Computed values

## LaAsS [Pnma]
HSE06 + spin-orbit coupling results
intrinsic carrier concentration n<sub>i</sub> at T = 300 K: 7.5e+17 cm⁻³
intrinsic carrier concentration n<sub>i</sub> at T = 600 K: 5.4e+18 cm⁻³
intrinsic carrier concentration n<sub>i</sub> at T = 900 K: 1.4e+19 cm⁻³